Simulation summary

Sr2LaN2 (space group R-3m) was studied in r2SCAN+rVV10, where its E_f equals -1.06 eV per atom.
trigonal Lu3O (space group P-3m1, no. 164) was studied in DFT-r2SCAN, where its E_f equals -1.54 eV per atom.
Within r2SCAN+D4, trigonal CuB24N24 (space group P-31m, no. 162) is found to have an E_f of -1.28 eV per atom.
Within DFT-r2SCAN, BaZrP2 (space group P63/mmc) is found to have an E_f of -1.37 eV per atom.
cubic Mn2NbGa (space group Fm-3m, no. 225) was studied in OFR2, where its E_f equals -0.20 eV per atom.
Within DFT-r2SCAN, rhombohedral Ca3Ag2Al7 (space group R-3m, no. 166) is found to have an E_f of -0.34 eV per atom.
As measured, MgTe (P63mc) has a formation enthalpy of -1.085 eV/atom (wurtzite, 298 K). wurtzite magnesium telluride (space group P63mc, no. 186) was studied in r2SCAN+rVV10, where its E_f equals -1.03 eV per atom.
Within DFT-r2SCAN, orthorhombic Hf3N4 (hafnium(IV) nitride) (space group Pnma, no. 62) is found to have an E_f of -1.81 eV per atom.
orthorhombic YAlS3 (space group Pnma, no. 62) was studied in DFT-r2SCAN, where its E_f equals -1.80 eV per atom.
Within r2SCAN+rVV10, trigonal PbVBO5 (space group P3121, no. 152) is found to have an E_f of -2.31 eV per atom.
tetragonal Bi2PtO4 (space group P4/ncc, no. 130) was studied in r2SCAN+rVV10, where its E_f equals -1.09 eV per atom.
Within DFT-r2SCAN, monoclinic CaAl4SiN6 (space group P21, no. 4) is found to have an E_f of -1.49 eV per atom.